Task: estimate the ωB97X-D3(BJ) result for the gas-phase OA reaction Ir(hfac)(CO) + HCl ⟶ IrH(hfac)Cl(CO) (hfac: hexafluoroacetylacetonate).
Answer: Hirshfeld (stockholder) charge of iridium in the product 0.29 e

Task: estimate the ωB97X-D3(BJ) result for the formation of Ir(SiH₂Cl)Cl₂(CO)₃ from IrCl(CO)₃ and SiH₂Cl₂ by gas-phase oxidative addition.
Answer: Hirshfeld (stockholder) charge of iridium in the product 0.11 e